First-principles data

crystal, symmetry, case, method, fraction of the mode's kinetic energy localized on the defect's B atom, fraction of the mode's kinetic energy on one N atom 1.59 Å from the defect B atom, fraction of the mode's kinetic energy on one N atom 1.68 Å from the defect B atom, fraction of the mode's kinetic energy on one N atom 1.66 Å from the defect B atom, fraction of the mode's kinetic energy on one N atom 1.64 Å from the defect B atom, angle of the mode eigenvector to the crystallographic c axis at the defect's boron atom [°]
wurtzite GaN, P63mc, "B on Ga's site next to a vacancy of Ga, charge -1, C1 symmetry, local vibrational mode: the highest of 6 found about its light atoms", r2SCAN, 0.51, 0.19, 0.07, 0.07, 0.05, 69